Simulation summary

According to r²SCAN+rVV10, the reaction [C2H2N3]* + HfCp(NMe2)3 → NMe2* + [C2H2N3]Hf(C5H5)(NMe2)2 (HfCp(NMe2)3 = (cyclopentadienyl)tris(dimethylamido)hafnium) at a full inhibitor layer of 1,2,4-triazole (bound by triazole + OH* → C2H2N3* + H2O; 3.4 per nm²), less one molecule per cell, on amorphous SiO2 with 4.1 OH/nm² (1.45 nm² cell) (remark: an unconfirmed saddle; one patch of a glass that a learned potential made; the slab has a lower form) has a Bader charge of the reacting Si atom at the transition state of 3.29 e and a Bader charge of the reacting Hf atom at the transition state of 2.34 e.

According to r²SCAN+rVV10, the reaction [C3H4F3S]* + MoCl5 → Cl* + [C3H4F3S]MoCl4 at a full inhibitor layer of CF3C2H4SH (bound by CF3C2H4SH + NH2* → C3H4SF3* + NH3; 3.4 per nm²), less one molecule per cell, on amorphous Si3N4 surface with 4.3 NH2 nm⁻² and 4.3 NH nm⁻² (1.16 nm² cell) (remark: one patch of a glass that a learned potential made; the reference layer relaxed to a lower form; the slab has a lower form) has a Bader charge of the reacting Si atom at the transition state of 2.94 e, a Bader charge of the reacting S atom at the transition state of -0.41 e, a Bader charge of the reacting Mo atom at the transition state of 2.03 e and a Bader charge of the reacting Cl atom at the transition state of -0.57 e.